Calculated properties

According to PBEsol+SOC, Al-site W (WAl) in chalcopyrite copper aluminium disulphide (1 in every 8 substituted) has a net spin moment of the cell of 0.951 μB, a largest spin moment on one atom of 0.575 μB and a largest orbital moment on one atom, in size of 0.027 μB. At the optB88-vdW level, Na substituting for Ca in CaSnO3 (R-3) (1 in 8) shows a net spin moment of the cell of 1 μB and a largest spin moment on one atom of 0.077 μB. According to DFT-PBEsol, a neutral Sr vacancy in Sr2CoNbO6 (Fm-3m) (40-atom cell) (remark: doubtful) has a net spin moment of the cell of 2 μB. According to r2SCAN+rVV10, a neutral Hf vacancy defect (VHf) in Mg₂HfSnO₆ (No. 146) (40-atom supercell) has a net spin moment of the cell of 4 μB and a largest spin moment on one atom of 0.733 μB.